Computed values

Within DFT (PBEsol), hexagonal Co4PdRu3 (P-6m2, no. 187) (remark: not the ground state) is found to have a DOS within ~0.2 eV of EF of 1.220 states/eV per atom, a spin polarization near EF of 3.72 % and a highest spin magnetic moment among all atomic sites of 1.506 Bohr magnetons.